First-principles data

DFT-PBEsol predicts that tetragonal CrPt9Au2 (P4/mmm, no. 123) (on the lattice of CrPt9Cu2) has a mean NN distance of 2.682 angstrom and an average Au-site bond length (12 nearest neighbors) of 2.745 angstrom.
DFT-r2SCAN gives hexagonal Mn5Si3 (P63/mcm, no. 193) (+1% biaxial strain in the (0001) plane, other dimensions held) a mean NN distance of 2.302 angstrom, a minimum first-shell coordination distance d_min of Mn of 2.264 angstrom and a longest Mn–neighbour distance in the first coordination sphere of 2.855 angstrom.
DFT-r2SCAN gives rhombohedral NiCuO6 (R-3, no. 148) (on the lattice of NiCuF6) a mean NN distance of 1.880 angstrom and an average O-site bond length (2 nearest neighbors) of 1.910 angstrom.
DFT-PBEsol predicts that trigonal Co5Pd4Ni (P3m1, no. 156) (+2% uniaxial strain along [1-100], other dimensions held) has a mean NN distance of 2.511 angstrom, a minimum first-shell coordination distance d_min of Ni of 2.437 angstrom and a longest Ni–neighbour distance in the first coordination sphere of 2.653 angstrom.
DFT-r2SCAN gives tetragonal Fr2PdF5 (P4/mmm, no. 123) (+1% biaxial strain in the (001) plane, other dimensions held) a mean NN distance of 2.302 angstrom, a minimum first-shell coordination distance d_min of Pd of 1.968 angstrom and a longest Pd–neighbour distance in the first coordination sphere of 2.163 angstrom.
DFT-PBEsol predicts that trigonal KTlZn2P2 (P-3m1, no. 164) (on the lattice of RbTlZn2P2) has a mean NN distance of 2.696 angstrom and an average K-site bond length (18 nearest neighbors) of 3.682 angstrom.
r2SCAN+rVV10 gives monoclinic Mo2SSe3 (Pm, no. 6) (on the lattice of Hf2SSe3) a mean NN distance of 2.518 angstrom and an average Mo-site bond length (6 nearest neighbors) of 2.619 angstrom.
DFT-r2SCAN gives hexagonal Ti6PdSe2 (P-62m, no. 189) (on the lattice of Zr6PdSe2) a mean NN distance of 2.788 angstrom and an average first-shell bond length around the Ti site of 3.098 angstrom.